Computed values

Crystal & Symmetry & Case & Functional & Result \\
\hline
VGe$_{2}$ (vanadium digermanide) & No. 139 & (100) facet, 9.7 Å thick layer & hybrid DFT (HSE06) & electron work function 4.80 eV \\
RuNi$_{3}$Cu$_{2}$ (11$\bar{2}$0) surface & No. 156 & 6.3 Å thick layer & HISS & calculated band gap 0.00 eV \\
Sr$_{5}$V$_{4}$O$_{15}$ & No. 164 & - & DFT (r2SCAN) & calculated band gap 1.62 eV \\
ReCr2O6 & P42/mnm & (100) surface, 6.7 Å film & hybrid DFT (HSE06) & highest spin magnetic moment among all atomic sites 2.582 μB \\